Rh5NiIn6 (P2/m), neutral In vacancy (next to 6 In, 1 Ni and 7 Rh), 24-atom cell, from the pure elements by TM (remark: doubtful: it includes the strain energy of another functional's geometry) => formation enthalpy 2.69 eV
Cs2GeAs2 (Ibam), Se dopant on an As site, 1 in 12 by r²SCAN => substitution energy -0.45 eV